Calculated properties

- ZrPtS4 (P2/m): rVV10 energy of formation -0.99 eV/atom
- Ag3PS4 (Pmn21): LAK (remark: doubtful: it includes the strain energy of another functional's geometry) energy of formation -0.33 eV/atom
- zinc-blende tin monosulfide: DFT-LDA energy of formation -0.11 eV/atom; vs lab value: SnS (Pnma): formation enthalpy = -100 kJ/mol (298 K)
- BaCaSn₂O₆ (P4/mmm): rVV10 (remark: doubtful: it includes the strain energy of another functional's geometry) energy of formation -2.34 eV/atom
- BiNbO4 (Cmmm): DFT-LDA (remark: doubtful: it includes the strain energy of another functional's geometry) energy of formation -2.30 eV/atom
- BVC₂ (R3m): DFT (PBE) energy of formation 0.38 eV/atom
- YScInN₃ (C2/m): r2SCAN meta-GGA energy of formation -1.36 eV/atom
- CdSnSeTe (R3m): PET-OMat-S (machine-learned potential) energy of formation -0.37 eV/atom
- InYAl2N4 (P-42m): r2SCAN meta-GGA energy of formation -1.10 eV/atom
- MoNb2N3 (P-62m): DFT (PBE) energy of formation -0.81 eV/atom
- niobium phosphide (NbP) (I4₁md): revTPSS (remark: doubtful: it includes the strain energy of another functional's geometry) energy of formation -1.07 eV/atom
- Hg₂Mn₂SeTe₃ (P3m1): DFT (PBE) energy of formation -0.21 eV/atom
- Ga₅P₃Sb₂ (R3m): PET-MAD-S 1.6+D3(BJ) (machine-learned potential) energy of formation -0.32 eV/atom
- Hf₂ZrS₆ (Immm): DFT (PBEsol) energy of formation -1.32 eV/atom
- In₃GaS₆ (R3): revTPSS energy of formation -0.56 eV/atom
- MgScGaO4 (R3m): SevenNet-l3i5 (machine-learned potential) energy of formation -2.68 eV/atom
- PbCdF₄ (P4/mmm): PET-MAD-S 1.6 (machine-learned potential) energy of formation -2.53 eV/atom
- In₅GaSb₆ (Cm): DFT (PBE) energy of formation -0.12 eV/atom
- HfZrSn₂S₈ (C2/m): r2SCAN meta-GGA energy of formation -1.09 eV/atom
- WReS₄ (Pm): PET-MAD-S 1.6 (machine-learned potential) (remark: doubtful: it includes the strain energy of another functional's geometry) energy of formation -0.71 eV/atom
- Sn₂GeSiO₈ (C2/m): DFT-LDA energy of formation -2.25 eV/atom
- Mg₂LaTaO₆ (R3̄): MACE-MPA-0+D3(BJ) (machine-learned potential) energy of formation -3.12 eV/atom
- FeCo2Pd (Pmmm): r2SCAN meta-GGA (remark: doubtful: it includes the strain energy of another functional's geometry) energy of formation 0.04 eV/atom
- Pt2Ni2SiGe3 (Pm): DFT (PBEsol) energy of formation -0.50 eV/atom
- Ti₅HfCN₅ (Cm): BLYP (remark: doubtful: it includes the strain energy of another functional's geometry) energy of formation -1.76 eV/atom
- HfPbSi₂O₈ (I4̄m2): DFT (PBEsol) (remark: doubtful: it includes the strain energy of another functional's geometry) energy of formation -2.47 eV/atom
- HfSn₃O₈ (Amm2): SevenNet-l3i5 (machine-learned potential) energy of formation -1.99 eV/atom
- CuFePCl (Pmm2): MACE-MPA-0 (machine-learned potential) (remark: doubtful: it includes the strain energy of another functional's geometry) energy of formation -0.10 eV/atom
- ZrSiN2O (Cc): DFT (PBEsol) energy of formation -1.85 eV/atom
- MoReTe₄ (P6̄m2): DFT (PBEsol) (remark: doubtful: it includes the strain energy of another functional's geometry) energy of formation -0.05 eV/atom
- Rb₅Cl₄I (P4/mmm): DFT (PBE) energy of formation -1.79 eV/atom
- In4Ga4P5As3 (Cm): PBE+D3(BJ) energy of formation -0.25 eV/atom